Within PBEsol on r2SCAN geometries, Li impurity in N$_5$Ta$_4$ (I4/m, No. 87) (Δμ$_i$ ≤ 0 and vacancy E$_f$ ≥ 0 as the only bounds on the rich limits, no limits from other compounds) (remark: not checked against measurements; this route is in doubt) is found to have an equilibrium E$_a$ for interstitial diffusion from the ground-state site, Ta-rich of 5.77 eV and an equilibrium E$_a$ for interstitial diffusion from the ground-state site, N-rich of 6.58 eV.